With r2SCAN, we obtain for the Ag–vacancy complex (Ag(Zn)–V(Zn)) in zinc-blende ZnS (charge -1, atom: Zn with 3 S at 2.25 to 2.28 Å, 4.2 Å from the defect) a ground-state Bader charge of Zn of 0.91 e and a change in Zn Bader charge relative to the perfect crystal of -0.03 e.

With r2SCAN, we obtain for the Si–Zn complex (Si(Ga)–Zn(Ga)) in CuAu-type InGaAs2 (In and Ga in alternate (001) planes (the real alloy is mostly random), charge 0, atom: Zn with 4 As at 2.46 to 2.53 Å, part of the defect) a ground-state Bader charge of Zn of 0.58 e.

With r2SCAN, we obtain for an extra Zn atom in amorphous Ru70Ta30 (relaxed from the largest voids, mean over sites) (remark: a learned potential made the glass) a Zn Bader charge at the local minimum of -0.03 e, a Bader volume of Zn at its equilibrium site of 12.1 Å³, a μ(Zn) at the equilibrium site of 0 μB and a d_NN of Zn at its relaxed site of 2.49 angstrom.